Calculated properties

Al3 Pd1 Si2 Zr3 (space group P6̄2m) by HSE06 -> bulk elastic modulus 142 GPa
Cl1 F3 Pd1 Rb2 (space group Amm2) by GGA-PBEsol -> bulk elastic modulus 18 GPa